GeSi4C(11-20) surface in #156 (film thickness 3.6 Å) was studied in GGA-PBEsol, where its EA equals 4.40 eV.
A vanadium-for-W substitution in WMoB4 in #187 (25% V-doped) was studied in PW91+SOC, where its density of states within about 0.4 eV of the Fermi energy equals 0.314 states/eV per atom.
Within MACE-MPA-0 (machine-learned potential), rutile-type SiO2(100) surface (film thickness 14.7 Å) is found to have a γ_surf of 0.96 J/m². In experiments on SiO2 (amorphous), the mean surface energy is 0.26 J/m² (296 K, total surface energy (enthalpy), heat of solution).
Within GGA-PBEsol, orthorhombic LaScO3(100) surface (film thickness 11.5 Å) is found to have a γ_surf of 1.15 J/m².